Calculated properties

one H sitting in an O vacancy of amorphous In-Y oxide having In:Y = 5:1 / HISS (remark: a learned potential made the glass; not checked against measurements; leaves out levels buried in the valence band; some of its traps are shallow in r2SCAN, and may ionise in a larger cell) / SD over sites of the filled KS defect level, q = -1 0.34 eV
pristine C54 TiSi2(001), O atom (in C3CoO3; bonded to C) of reacted Co(CO)3(NO) (split into C3CoO3 (on Si and Ti), N (on Si and Ti) and O (on Si and Ti)), adsorbate coverage of 0.64 per nm² / r2SCAN on r2SCAN+rVV10 geometries (remark: the thin slab distorts; the surface is metastable, as it has a lower form; other products may be lower) / ground-state q_Bader(O) -1.16 e / Bader charge of O with the core hole (hole charge included) -0.75 e / adsorbate's uptake of Bader electrons in response to core ionisation (overstates the charge transfer) 0.84
hafnium diboride (HfB2) (space group #191), cleavage on the (0001) plane, structure type: AlB2, bulk layer spacing at the cut: 1.74 Å, terminations of the two faces: B/Hf / RPBE on rescaled r2SCAN geometries (remark: not checked against measurements; may be of another magnetic state) / work of cleavage into two relaxed (1×1) surfaces 7.29 J/m^2 / sum of the unrelaxed surface energies of the two cleavage faces (γ1 + γ2) 7.46 J/m^2 / rigid-block cohesive strength estimated at the separation of maximum traction in r2SCAN 47.0 GPa
cubic yttria, H at an interstitial site, N↑ − N↓ equivalent to 0 μB at q = +1 and 1 μB at q = 0 / HISS (remark: one charge is never the lowest (negative U); from an extrapolated curve; such barriers missed their lab check, and real ones can be far lower) / classical thermal barrier for electron capture from the 1D configuration-coordinate model, starting charge state +1 0.11 eV / ΔEb for e⁻ capture (Marcus), initial charge state +1 0.11 eV
gallium zinc oxide (amorphous, 5 Ga per 1 Zn), Ga atom (bonded to 4 O; 2.43 Å from the defect) at interstitial H (charge -1; as a hydroxyl; nearest metals Ga at 2.4 Å, Ga at 2.5 Å, Ga at 2.8 Å, Ga at 3.0 Å and Ga at 3.2 Å) / LAK on r2SCAN geometries (remark: such values missed their lab check; a learned potential made the glass; metals trap two of the electrons; includes a lasting rearrangement of the glass) / ⁷¹Ga NMR quadrupolar coupling parameter C_Q 18.3 MHz
solid Y2(OtBu)2(C5H5)4, molecular solid, P21/c, 2 f.u. per primitive cell, assumed isostructural with the erbium analogue / rev-vdW-DF2 / D_calc 1.547 g cm⁻³ / unique-axis cell parameter 15.664 angstrom / lowest zone-centre optical phonon wavenumber 17 cm⁻¹
reaction Ru(Me-amd)2(CO)2* → Ru(Me-amd)(CO)2* + Me-amd* on Ru(0001) precovered with 1.3 Me-amd per nm², 1.59 nm² cell, Me-amd: N,N'-dimethylacetamidinate / rev-vdW-DF2 (remark: the search may have missed a lower arrangement of the layer) / Ru-N bond length in the transition state (breaking bond) 3.10 angstrom / ν‡ (magnitude of the imaginary frequency, fixed slab) 59 cm⁻¹ / Bader charge on the adsorbate in the transition state (net) -1.29 e / ZPE correction to Ea,fwd -0.03 eV
Ti substituting for Si at the coincidence interface of Si-terminated CoSi2(111) with Ti(0001), one solute atom per 0.86 nm², with Ti strained -2.2% and -2.2% to fit a 7:12 surface-cell match at 10.9° rotation / r²SCAN (remark: not checked against measurements; an idealized interface, with no sites tried inside the Ti; the partner has distorted; the host has moments that may be an artifact; the interface was relaxed in a higher electronic state) / minimum segregation energy over all sites, relative to a substitutional site in bulk CoSi2 (negative if bound) -0.45 eV
initially bare ZrN(100), after adsorbing 14.3 F per nm², reaction 1/2 F2(g) → F(surface), 0.84 nm² cell / r2SCAN+rVV10 (remark: not checked against measurements; a rebuilt layer, which a real surface needn't reach; the slab may be too thin) / mean energy change of the reaction on going from zero to this coverage -4.77 eV / mean energy of reaction for raising the coverage from 9.5 per nm² to this value -4.40 eV
one O atom on free-standing monolayer h-BN with a four-atom hole (one N and its three neighbours) whose 6 rim atoms are replaced by O / r2SCAN+rVV10 (remark: r2SCAN+rVV10 missed the one such barrier measured; the top is that of leaving the landing site, not of the opening itself; changing places with one of the sheet's atoms may be far easier) / energy at the permeation saddle point (free-atom limit taken as zero) -0.16 eV / transition-state energy for crossing the sheet vs. ½ O2 2.65 eV / transmission transition-state energy referenced to the adsorbed atom on the undefected layer 1.39 eV
substitutional C on an O site near the amorphous SiO2/amorphous InGaZnO4 interface, within non-crystalline InGaZnO4, 2.5 Å from interface no. 2 / r²SCAN (remark: one site in one model; a metastable level in HSE06; the glass itself may hold the carrier; includes a wider rearrangement of the stack; an unsure charge correction; the same calculation in HSE06 missed its lab check) / (+5/+4) charge transition level above the a-InGaZnO4 VBM 0.00 eV
hydroxylated monoclinic HfO2(-111) surface (2.3 terminal OH/nm², 2.3 bridging OH/nm²), surface Hf atom (bonded to 6 O; 2.1 Å below the adsorbate-free surface's top heavy atom) beside reacted Ta(NtBu)(NEt2)3 (turned into C16H40N4Ta (with H from the slab, on O)), adsorbate coverage of 0.57 per nm² / r2SCAN on r2SCAN+rVV10 geometries (remark: other products may be lower) / ground-state q_Bader(Hf) 2.60 e
gaseous GaMe2(Me-amd), name: (N,N'-dimethylacetamidinato)dimethylgallium / G0W0@ωB97X-D3(BJ)//ωB97X-D3(BJ) (remark: not checked against measurements) / binding energy of occupied level 2 counted down from the HOMO, degenerate levels counted once 9.2 eV / binding energy of occupied level 3 counted down from the HOMO, degenerate levels counted once 9.8 eV / binding energy of occupied level 4 counted down from the HOMO, degenerate levels counted once 10.8 eV / binding energy of occupied level 5 counted down from the HOMO, degenerate levels counted once 11.8 eV / binding energy of occupied level 6 counted down from the HOMO, degenerate levels counted once 13.1 eV / binding energy of occupied level 7 counted down from the HOMO, degenerate levels counted once 13.2 eV
the reaction Mo(NH)I* → MoI* + NH* on Mo/N-terminated β-Mo2N(001) / harmonic transition-state theory on r2SCAN+rVV10//rev-vdW-DF2 (remark: the same calculation in rev-vdW-DF2 missed its lab check on barriers; the program warned about an electronic state; a lower path, on which other bonds change too, may exist) / 200 °C forward rate constant, log10(k/s⁻¹) -1.4 / 300 °C forward rate constant, log10(k/s⁻¹) 1.0 / 400 °C forward rate constant, log10(k/s⁻¹) 2.7
dissociation of adsorbed CCF2 into adsorbed CCF and F on Ir(100) / optB88-vdW//rev-vdW-DF2 (remark: the same calculation in rev-vdW-DF2 missed its lab check) / barrier height from the adsorbed reactant to the transition state 0.61 eV
a single Hf adatom on monolayer WSe2 / HSE06//r2SCAN+rVV10 (remark: the same calculation in r2SCAN+rVV10 missed its lab check on barriers; the adatom is metastable, as it's lower once it enters or rearranges the surface) / activation energy for adatom hopping along the easiest direction 0.577 eV
one carbon atom introduced into the amorphous Ta2N structure, zero-point energy omitted, average of the model structures / r²SCAN (remark: not checked against measurements; a most stable site has a host atom moved to another place, and a lower one may have been missed; an unconverged hop may be higher; for H in metallic glasses such barriers are mostly above the measured ones; a learned potential made the glass) / diffusion activation energy ED 2.74 eV
antipolar Pbca ZrO2 (100) slab in vacuum (6 cation layers), -1.5% biaxially strained bare slab, indexed to a 10.1 × 5.3 × 5.1 Å cell / one-shot HSE06 on r2SCAN+rVV10 orbitals and geometries (remark: not checked against measurements; it may have no barrier to the lower form; only metastable) / surface energy (mean of both faces, relative to the equally strained crystal) 1.84 J/m^2 / energy relative to the unstrained bulk monoclinic (P21/c) phase 566.3 meV per cation
Pbcn-phase HfO2 with Sn substituting 6.25% of the cations, polar-phase (111) in-plane lattice, ε∥ = +2%, this phase in its lowest-energy epitaxial orientation, single quasirandom Hf30Sn2O64 supercell / r2SCAN+rVV10 / effective coordination number of tin 5.9 / average bond distance of Sn to its bonded neighbors 2.063 angstrom / effective coordination number of hafnium 5.8 / average bond distance of Hf to its bonded neighbors 2.085 angstrom / effective coordination number of oxygen 2.9 / average bond distance of O to its bonded neighbors 2.084 angstrom
gas-phase SiHCl3 + In(CH3)3 ligand-exchange product complex before dissociation into SiHCl2CH3 and In(CH3)2Cl, S = 0 / ωB97M-V//ωB97X-D3(BJ) (remark: not checked against measurements) / H − H(separated reactants) at 298 K -118.0 kJ/mol
Ta-terminated (0001) face of θ-TaN, ordered monolayer of the carboxylic acid C7H6O2 (R-COOH → RCOO* + ½ H2, R = phenyl), Γ = 3.84 molecules nm⁻², 2/cell / r2SCAN+rVV10 on rev-vdW-DF2 geometries (remark: not checked against measurements) / work function of the surface without the monolayer 5.24 eV
one adsorbed C atom on an Rh(110) substrate / RPBE (remark: not checked against measurements) / ΔE_ads from the free atom (negative = exothermic) -7.231 eV
wurtzite CdS (P63mc) with Al on 6.25% of the Cd sites (1.2×10²¹ cm⁻³), periodic array of neutral dopants, at the undoped r2SCAN+rVV10 lattice, no spin-orbit coupling / HSE06 on r2SCAN geometries (remark: this method missed its lab check) / calculated band gap change of the undoped host at the same electron concentration in a jellium background -0.145 eV / blue shift of the absorption edge of the undoped host at the same electron concentration in jellium 1.536 eV / optical mass m_opt with the donors replaced by host atoms and jellium at the same free-electron count 0.469 m_e / bare plasma frequency ωp of the dopant-free host with equally many electrons in jellium 1.92 eV
the reaction SiH3CH3* → CH3* + SiH3* on Si-terminated tetragonal MoSi2(112) precovered with 16.9 Si per nm², 1.24 nm² cell / harmonic transition-state theory on r2SCAN+rVV10//rev-vdW-DF2 (remark: the same calculation in rev-vdW-DF2 missed its lab check on clean surfaces' barriers; the surface itself rearranges; the layer rearranges into a lower form than its reference; the layer has a lower arrangement that the search missed; counts from the reactant's rearranged layer; the top may be too high, as its layer is in a higher form than the reactant's) / 200 °C forward rate constant, log10(k/s⁻¹) -3.8 / 300 °C forward rate constant, log10(k/s⁻¹) -1.2 / 400 °C forward rate constant, log10(k/s⁻¹) 0.7
indium zinc oxide (amorphous, 1 In per 5 Zn), O atom (of a hydroxyl; neighbours Zn at 1.97 Å (which has 4 O), Zn at 2.01 Å (4 O), Zn at 2.06 Å (4 O); H at 1.006 Å; 1.01 Å from the defect) at interstitial H (charge +1; as a hydroxyl; nearest metals Zn at 2.2 Å, Zn at 2.3 Å, Zn at 2.4 Å, Zn at 2.5 Å and Zn at 2.6 Å), spectrum broadened by 1 eV, photon energies calibrated using the experimental ZnO peak / LAK with a full core hole on r2SCAN geometries (remark: such values missed their lab check; a learned potential made the glass) / X-ray absorption onset E_onset at the O K edge (0.25 Mb criterion) 534.00 eV / spectral centroid Ec of the oxygen K-edge absorption in the range 528 to 548 eV 539.53 eV / photon energy hν of the single maximum in the O K-edge photoabsorption cross-section 538.8 eV
amorphous In-Ga oxide (In:Ga = 3:1), In atom (bonded to 5 O; 3.37 Å from the defect) at interstitial H (charge +1; as a hydroxyl; nearest metals Ga at 2.4 Å, In at 2.6 Å, In at 2.7 Å, In at 2.8 Å and In at 3.1 Å) / LAK on r2SCAN geometries (remark: such values missed their lab check, which had only other elements; a learned potential made the glass) / C_Q(¹¹⁵In) -349 MHz
AlI3 adsorbed on Al-terminated γ-TiAl(110) precovered with 3.7 CH3CH(CH3)O per nm², 1.37 nm² cell / r2SCAN+rVV10//rev-vdW-DF2 (remark: the same calculation in rev-vdW-DF2 missed its lab check on clean surfaces; the surface itself rearranges; the layer rearranges into a higher form than its reference, and a lower one may exist; it may split as it lands; the search may have missed a lower arrangement of the layer; the slab's lower magnetic state isn't used) / binding energy to the surface (negative if bound) -0.99 eV
the reaction CH3N* → CH3* + N* on Pt(111) / RPBE//rev-vdW-DF2 (remark: not checked against measurements) / reaction energy relative to isolated adsorbed species, without coadsorbate interactions 0.40 eV
SiH3Cl* → SiH3* + Cl* on Ru/Si-terminated RuSi(110) (CsCl-type) with 7.2 Cl per nm² already adsorbed, lateral cell area: 0.97 nm² / r2SCAN+rVV10//rev-vdW-DF2 (remark: the same calculation in rev-vdW-DF2 missed its lab check on clean surfaces' barriers; the layer rearranges into a higher form than its reference, and a lower one may exist; the saddle has no imaginary mode on a rigid slab; the surface itself rearranges) / barrier height from the adsorbed reactant to the transition state 1.12 eV
amorphous form of Ga2O3, O atom (bonded to 3 Ga; 3.35 Å from the defect) at interstitial H (charge +1; as a hydroxyl; nearest metals Ga at 2.4 Å, Ga at 2.5 Å, Ga at 2.5 Å, Ga at 2.6 Å and Ga at 3.0 Å) / HSE06 on r2SCAN geometries (remark: such values missed their lab check; a learned potential made the glass) / NQCC C_Q for ¹⁷O 6.40 MHz
anatase (titania), Bi at the Ti position, charge 0, spin 1/2, about D2d symmetry, nucleus: Bi with 6 O at 2.11 to 2.18 Å, part of the defect and with the most spin / DD-PBE0 on HSE06 geometries (remark: this charge is never the stable one; the isotropic part lacks core polarization) / isotropic ²⁰⁹Bi hyperfine coupling a 27530 MHz / anisotropic ²⁰⁹Bi hyperfine constant b (A∥ = a + 2b) -8.00 MHz
interstitial H in a heterostructure of monoclinic HfO2(010) between TiN(001) electrodes carrying 7.5 extra O per square nanometre, depth in electrode 3.9 Å (from interface 2), sheet density 9.4×10¹³ cm⁻² / r²SCAN (remark: one site in one model; only metastable here) / shortest interatomic distance from the H atom to a bonded neighbor, N 1.030 angstrom / QTAIM atomic charge of H 0.21 e